Simulation summary

Crystal & Symmetry & System & Theory & Result \\
\hline
tetragonal Ti$_{2}$Rh & I4/mmm, #139 & - & r2SCAN meta-GGA & root-mean-square displacement of Ti along one axis at 298 K 0.062 Å; root-mean-square displacement of Rh along one axis at 298 K 0.064 Å \\
rhombohedral Zn$_{2}$GaV$_{3}$O$_{8}$ & R-3, #148 & at 600 K & r²SCAN+U & κ$_{lat}$ (a axis) 10 W/(m K); κ$_{L}$,b 10 W/(m K); lattice thermal conductivity along the c axis 11 W/(m K) \\